| crystal | symmetry | system | theory | remark | result |
|---|---|---|---|---|---|
| 4H-silicon carbide | - | silicon–carbon divacancy (V_Si–V_C), 4H polytype, charge +1, spin 3/2, on the hexagonal site of C and the hexagonal site of Si, about C3v symmetry, nucleus: C with 4 Si at 1.88 to 1.89 Å, 2.91 Å from the atom with the most spin, mean of 3 alike | PBEsol on HSE06 geometries | a state with opposed spins is lower; not HSE06's ground state; not a gapped ground state in this method | carbon-13 contact hyperfine coupling 4.54 MHz; b(¹³C) (where A∥ = a + 2b) 1.79 MHz; spin-up minus spin-down electron count in the atom's Voronoi cell 0.050 electrons |
| C | Fd-3m | F on C's site, charge -1, spin 1, about C3v symmetry, nucleus: C with 4 C at 1.54 to 1.55 Å, 2.51 Å from the atom with the most spin, mean of 3 alike | r2SCAN on HSE06 geometries | in a test radical the isotropic part was over 25% off the all-electron value | carbon-13 contact hyperfine coupling 8.03 MHz; b(¹³C) (where A∥ = a + 2b) -0.76 MHz |